When tetragonal ZnNiPtTi [I-4m2] (-2.25% uniaxial strain along [100]) is calculated with vdW-DF-cx, the volume is 13.4 Å³ per atom.
We ran revTPSS on cubic InFe2Nb [Fm-3m] (+1% biaxial strain in the (110) plane) and found that its volume is 14.1 Å³ per atom.
We ran rMS-RPBEl on hexagonal TiSiC2 [P63mc] and found that its hole mass (harmonic mean over directions) is 0.666 m_e.
When tetragonal NiTi2Si [P4/mmm] (on the lattice of V2NiSi) is calculated with HSE, the magnetic moment is 0.56 μB per atom.
We ran HSE on monoclinic Cu3YLa2O6 [C2/m] and found that its mean distance from Y to its 6 nearest neighbours is 2.294 Å and its mean distance from La to its 6 nearest neighbours is 2.434 Å.
When cubic CoCaAgH6 [F-43m] is calculated with r²SCAN, the static dielectric constant is 11.2.
When rhombohedral Al2NP [R3m] (-4.5% biaxial strain in the (0001) plane, other dimensions held) is calculated with r²SCAN, the mean distance to the nearest neighbour is 1.979 Å, the shortest distance from P to its first shell of neighbours is 2.201 Å and the longest distance from P to its first shell of neighbours is 2.292 Å.
We ran optB88-vdW on Cd4HgSe5 [I-4m2] (remark: doubtful: it includes the strain energy of another functional's geometry) and found that its formation energy is -0.49 eV per atom.